Calculated properties

compound, symmetry, method, electron band mass [m₀]
SrZn2O3, "Immm, orthorhombic", DFT-r2SCAN, 0.30